{"formula": "YVS4", "sg": "P-1", "case": "at 2 GPa", "xc": "LDA", "V/N [Å3/atom]": 20.9}
{"formula": "Na₃HF₂", "sg": "Immm, #71", "xc": "PBEsol", "V/N [Å3/atom]": 12.8}
{"formula": "Mg2Hg3STe4", "sg": "R3m", "xc": "PET-OMat-S (machine-learned potential)", "V/N [Å3/atom]": 33.9}
{"formula": "BeZnBr₄", "sg": "I222, #23", "xc": "rVV10", "V/N [Å3/atom]": 28.3}